Computed values

crystal & system & method & remark & result \\
\hline
InGaZnO4 (amorphous, low density, 5.53 g/cm³) & free of defects & r2SCAN with semicore states & such values missed their lab check; a learned potential made the glass & mean absolute ¹⁷O quadrupolar coupling constant C_Q averaged over 8 quenched samples 3.87 MHz; lower end of the range of mean ¹⁷O C_Q magnitudes across 8 quenched samples 3.72 MHz; site-averaged absolute NQCC (C_Q) of O-17, maximum among 8 quenched structures 4.01 MHz; scatter (1σ) of the mean size of the quadrupole coupling C_Q of ¹⁷O (over 8 quenched samples) 0.13 MHz; mean size of the quadrupole coupling C_Q of ⁶⁷Zn (mean over 8 quenched samples) 24.5 MHz; mean size of the quadrupole coupling C_Q of ⁶⁷Zn (lowest of 8 quenched samples) 22.1 MHz \\
SiO2(101) (α-cristobalite, single SiOH: 4.9 nm⁻²) & surface O atom (bonded to H and Si, and to Ir of the adsorbate; level with the adsorbate-free surface's top heavy atom) beside the adsorbed product of the step O-H* + Ir(EtCp)(cod) → O-Ir(cod)* + EtCpH (cod = 1,5-cyclooctadiene), surface coverage 0.61 nm⁻² & HSE06 ΔSCF on r2SCAN+rVV10 geometries & its lab check passed, but had no case like this; the product may have lower forms & oxygen 1s ionisation energy referred to the adsorbate-free surface's vacuum level after calibration against a single measured line 539.45 eV; binding energy offset of the oxygen 1s photoemission peak from the substrate's own peak 1.50 eV \\
reaction Ru(PhEt)(chd)(g) + 11 O2(g) → Ru(s) + C6H6(g) + 8 CO2(g) + 6 H2O(g) & PhEt: ethylbenzene, chd: 1,3-cyclohexadiene & CCSD(T) with measured sublimation enthalpies & - & reaction enthalpy ΔH at T = 298 K -49.11 eV \\
substrate-free HfO2 film with a thickness of 6 cation layers, cut parallel to the (010) plane of the polar Pca21 crystal & polar axis: c, biaxial strain: -1.5%, adsorbates: none & HSE06 on r2SCAN+rVV10 geometries & not checked against measurements; the k-mesh can miss a band edge & electron affinity from the bulk CBM, averaged over both surfaces 2.58 eV \\
Si(110) surface with all other sites capped by H & band of the bend of GeH bonded to Ge and two Si (2 modes per cell) at the reacting site after the step SiH4(g) → SiH3* + H* (at two bonded surface atoms (bare Ge and bare Ge)), supercell cross-section 1.3 nm² & PBEsol & the product may have lower forms & intensity-weighted centroid of the harmonic frequencies 548 cm^-1 \\